Computed values

Crystal	System	Theory	Remark	Result
H2 interstitial in amorphous InGaZnO4	mean of void-adjacent sites	HSE06 (relaxed in HSE06) + transition-state theory with r2SCAN prefactors	a learned potential made the glass; not checked against measurements	common logarithm of the H2 jump rate over the lowest barrier, per second, 100 °C, charge state 0 1.5; common logarithm of the H2 jump rate over the lowest barrier, per second, 250 °C, charge state 0 4.7; common logarithm of the H2 jump rate over the lowest barrier, per second, 400 °C, charge state 0 6.4
interstitial H in a non-crystalline In-Ga-Zn mixed oxide (In:Ga:Zn = 2:2:1 by moles of metal)	avg. over sites	HSE06 (relaxed in HSE06) + transition-state theory with r2SCAN prefactors	a learned potential made the glass; not checked against measurements; leaves out hops that are too fast for the theory, which lowers the mean	lg(k/s⁻¹) of the lowest-barrier H⁺ hop to a different O at 250 °C, charge state +1 7.2; lg(k/s⁻¹) of the lowest-barrier H⁺ hop to a different O at 400 °C, charge state +1 8.5
Cl-for-O substitution in amorphous Ga-Zn oxide with 1 Ga to every 2 Zn	avg. over sites	HISS + transition-state theory with r2SCAN prefactors	a learned potential made the glass; not checked against measurements; a lower hop is often missed; one hop doesn't show how mobile it is	lg of the lowest-barrier Cl migration-hop rate in s⁻¹, charge +1, at 100 °C -14.2; lg of the lowest-barrier Cl migration-hop rate in s⁻¹, charge +1, at 250 °C -6.3; lg of the lowest-barrier Cl migration-hop rate in s⁻¹, charge +1, at 400 °C -1.9
single hydrogen atom at an oxygen vacancy site in amorphous In-Ga-Zn oxide, cation ratio In:Ga:Zn = 3:1:2	avg. over sites	HSE06 (relaxed in HSE06) + transition-state theory with r2SCAN prefactors	a learned potential made the glass; not checked against measurements; in r2SCAN it would probably ionise first at some sites	log10 hopping rate [s⁻¹], easiest (lowest-Ea) H hop among metals, charge +1, 100 °C -7.9; log10 hopping rate [s⁻¹], easiest (lowest-Ea) H hop among metals, charge +1, 250 °C -2.0; log10 hopping rate [s⁻¹], easiest (lowest-Ea) H hop among metals, charge +1, 400 °C 1.2
V_O in a-Sn-Zn-O (Sn:Zn = 2:1)	avg. over sites	HISS + transition-state theory with r2SCAN prefactors	a learned potential made the glass; not checked against measurements; only 4 of 12 sites gave a value; in r2SCAN it would probably ionise first at most sites; a larger cell would probably lower r2SCAN's barrier at most sites	common logarithm of the vacancy jump frequency in s⁻¹ over the lowest barrier, charge state 0, at 100 °C -23.3; common logarithm of the vacancy jump frequency in s⁻¹ over the lowest barrier, charge state 0, at 250 °C -12.5; common logarithm of the vacancy jump frequency in s⁻¹ over the lowest barrier, charge state 0, at 400 °C -6.4
H_O in a-InTaO (In:Ta = 5:1)	avg. over sites	DD-PBE0 + transition-state theory with r2SCAN prefactors	a learned potential made the glass; not checked against measurements; in r2SCAN it would probably ionise first at some sites	log10 hopping rate [s⁻¹], easiest (lowest-Ea) H hop among metals, charge +1, 100 °C -2.8; log10 hopping rate [s⁻¹], easiest (lowest-Ea) H hop among metals, charge +1, 250 °C 1.8; log10 hopping rate [s⁻¹], easiest (lowest-Ea) H hop among metals, charge +1, 400 °C 4.4
O_i defect in amorphous Ga-Zn oxide, cation ratio Ga:Zn = 5:1	avg. over sites	HISS + transition-state theory with r2SCAN prefactors	a learned potential made the glass; not checked against measurements; it may sooner change its charge at most sites; a lower hop is often missed	log10 of the per-second rate at which the O–O bond moves to another pair of O by its lowest-barrier path, charge state 0, at 100 °C -10.6; log10 of the per-second rate at which the O–O bond moves to another pair of O by its lowest-barrier path, charge state 0, at 250 °C -3.8; log10 of the per-second rate at which the O–O bond moves to another pair of O by its lowest-barrier path, charge state 0, at 400 °C 0.0
interstitial H in amorphous In-Al oxide (In:Al = 2:1)	mean over sites	DD-PBE0 + transition-state theory with r2SCAN prefactors	a learned potential made the glass; not checked against measurements; only 6 of 12 sites gave a value; in r2SCAN it would probably ionise first at most sites; a larger cell would probably lower r2SCAN's barrier at some sites	log10 rate constant (s⁻¹) at 100 °C for transfer of H from metal to oxygen forming OH, lowest-barrier path, charge state -1 -1.0; log10 rate constant (s⁻¹) at 250 °C for transfer of H from metal to oxygen forming OH, lowest-barrier path, charge state -1 3.1; log10 rate constant (s⁻¹) at 400 °C for transfer of H from metal to oxygen forming OH, lowest-barrier path, charge state -1 5.3
interstitial H in amorphous Ga-Zn oxide (Ga:Zn = 1:1)	mean over sites	DD-PBE0 + transition-state theory with r2SCAN prefactors	a learned potential made the glass; not checked against measurements; in r2SCAN it would probably ionise first at some sites; a larger cell would probably lower r2SCAN's barrier at some sites	log10 rate constant (s⁻¹) at 250 °C for transfer of H from metal to oxygen forming OH, lowest-barrier path, charge state -1 -0.1
V_O+2H complex in a-InZnO (In:Zn = 1:2)	avg. over sites	HSE06 + transition-state theory with r2SCAN prefactors	a learned potential made the glass; not checked against measurements; a larger cell would probably lower r2SCAN's barrier at some sites	log10 of the lowest-barrier hop rate per second, two H on metals → one H on metal + hydroxyl, charge 0, 100 °C -1.5
an interstitial N2 molecule in amorphous In-Zn oxide (In:Zn = 5:1)	mean over sites beside voids	r2SCAN + transition-state theory	a learned potential made the glass; not checked against measurements; a lower hop is often missed; one hop doesn't show how mobile it is	common logarithm of the N2 jump rate over the lowest barrier, per second, 100 °C, charge state 0 -11.6; common logarithm of the N2 jump rate over the lowest barrier, per second, 250 °C, charge state 0 -4.7; common logarithm of the N2 jump rate over the lowest barrier, per second, 400 °C, charge state 0 -0.8
interstitial O in amorphous In-Ga-Zn oxide (In:Ga:Zn = 2:1:2)	mean over sites	HSE06 + transition-state theory with r2SCAN prefactors	a learned potential made the glass; not checked against measurements; it may sooner change its charge at most sites; a lower hop is often missed	log10 of the per-second rate at which the O–O bond moves to another pair of O by its lowest-barrier path, charge state 0, at 100 °C -5.8; log10 of the per-second rate at which the O–O bond moves to another pair of O by its lowest-barrier path, charge state 0, at 250 °C -0.4; log10 of the per-second rate at which the O–O bond moves to another pair of O by its lowest-barrier path, charge state 0, at 400 °C 2.6